1. InGa4AsBi4 (R3m): PBEsol (remark: without LO-TO splitting) highest phonon wavenumber at q = 0 (without LO–TO splitting) 228 cm⁻¹
2. BiBaSbO6 (P312): r2SCAN ΔHf -1.83 eV per atom
3. CrRh2Sn (I4/mmm): r2SCAN mean atomic volume 15.1 A^3/atom
4. LiAlSe2 (P-3m1): PBEsol effective mass of electrons 0.35 m_0